Calculated properties

According to transition-state theory on rev-vdW-DF2//r²SCAN+rVV10 (no better than guessing on published processes), the initial uptake of tetrakis(dimethylamido)hafnium after the inhibitor acetic acid (100 Pa; a full layer wherever it stays) on bare W(110) against β-Si₃N₄(0001) with OH and NH densities of 6.0 and 6.0 nm⁻² (precursor partial pressure 10 Pa) (remark: this method missed its lab check on sticking probabilities; first steps on ideal surfaces, not a film's selectivity; the slab has a lower form; this approach missed its lab check on selectivity; uptake on W(110) is rough) has a lg of the uptake rate on W(110) relative to that on hydroxylated Si₃N₄, at 150 °C of -38.7, a lg of the uptake rate on W(110) relative to that on hydroxylated Si₃N₄, at 250 °C of -33.3 and a lg of the uptake rate on W(110) relative to that on hydroxylated Si₃N₄, at 350 °C of -29.3. According to r²SCAN+rVV10, the reaction O-H* + Hf(NMe2)4 → O-Hf(NMe2)3* + HNMe2 (Hf(NMe2)4 = tetrakis(dimethylamido)hafnium) at a full inhibitor layer of acetic acid (bound by AcOH + OH* → C2H3O2* + H2O; 0.7 per nm²) on methylated amorphous SiO₂ as a model for SiOCH, with 2.8 Si–CH₃ nm⁻² and 1.4 OH nm⁻² (A = 1.45 nm² per cell) (remark: not checked against measurements; one patch of a glass that a learned potential made; the slab may have a lower form; the top may be a constrained point on the way into the layer) has a transition-state energy relative to the separated reactants of -0.26 eV. According to PBE0-D3(BJ)//ωB97X-D3(BJ), the reaction AsI₃(g) + e⁻ → AsI₂(g) + I⁻(g) (remark: not checked against measurements) has a thermodynamic threshold energy at 0 K of -1.05 eV. According to PW6B95-D3(BJ)//ωB97X-D3(BJ), the entrance-channel complex of the gas-phase MoO₂I₂ + Al(CH₃)₃ → MoO₂(CH₃)I + Al(CH₃)₂I exchange reaction (singlet state) (remark: not checked against measurements) has an enthalpy change from the free reactants at 298 K of -52.5 kJ/mol.